{"compound": "YCuS2", "space_group": "P2_12_12_1", "system": "mobile holes (h⁺)", "method": "r2SCAN + SOC", "remark": "The undoped crystal's own electrons and holes change the coefficient by 10 μV/K or more up to 10¹⁸ per cm³ at 900 K, and the second set's often at heavier doping and lower temperature too. Those values hang on the gap, and on giving electrons and holes the same relaxation time. r2SCAN usually makes a gap too narrow. HSE06 gives these bands a gap of 2.10 eV", "Seebeck coefficient (1e+18 cm⁻³ doping, 300 K) [uV/K]": 582, "Seebeck coefficient (1e+19 cm⁻³ doping, 300 K) [uV/K]": 386, "Seebeck coefficient (1e+20 cm⁻³ doping, 300 K) [uV/K]": 211, "Seebeck coefficient (1e+21 cm⁻³ doping, 300 K) [uV/K]": 94}
{"compound": "CsAuTe", "space_group": "Pmma", "system": "mobile holes (h⁺)", "method": "r2SCAN + SOC", "Seebeck coefficient (1e+18 cm⁻³ doping, 300 K) [uV/K]": 466, "Seebeck coefficient (1e+19 cm⁻³ doping, 300 K) [uV/K]": 274, "Seebeck coefficient (1e+20 cm⁻³ doping, 300 K) [uV/K]": 125, "Seebeck coefficient (1e+21 cm⁻³ doping, 300 K) [uV/K]": 35}
{"compound": "Ag2Zn2TeO6", "space_group": "C2/m", "system": "holes", "method": "r2SCAN + SOC", "remark": "The undoped crystal's own electrons and holes change the coefficient by 10 μV/K or more up to 10¹⁸ per cm³ at 900 K, and the second set's often at heavier doping and lower temperature too. Those values hang on the gap, and on giving electrons and holes the same relaxation time. r2SCAN usually makes a gap too narrow. HSE06 gives these bands a gap of 2.12 eV", "Seebeck coefficient (1e+18 cm⁻³ doping, 300 K) [uV/K]": 628, "Seebeck coefficient (1e+19 cm⁻³ doping, 300 K) [uV/K]": 430, "Seebeck coefficient (1e+20 cm⁻³ doping, 300 K) [uV/K]": 236, "Seebeck coefficient (1e+21 cm⁻³ doping, 300 K) [uV/K]": 72}
{"compound": "zirconium molybdate (ZrMo2O8)", "space_group": "C2/m", "system": "mobile holes (h⁺)", "method": "r2SCAN + SOC", "Seebeck coefficient (1e+18 cm⁻³ doping, 300 K) [uV/K]": 683, "Seebeck coefficient (1e+19 cm⁻³ doping, 300 K) [uV/K]": 486, "Seebeck coefficient (1e+20 cm⁻³ doping, 300 K) [uV/K]": 292, "Seebeck coefficient (1e+21 cm⁻³ doping, 300 K) [uV/K]": 126}